Simulation summary

Q: What does r2SCAN+rVV10 give for initially bare wurtzite ZnO(10-10), after adsorbing 11.9 H per nm² (1.34 nm² cell) (remark: from a provisional projection)?
A: The mean ICOHP of the intact back bonds to O before the modification (surface Zn bonded to 1 H of the added atoms) is -2.41 eV and the mean ICOHP of the intact back bonds to O after the modification (surface Zn bonded to 1 H of the added atoms) is -1.52 eV.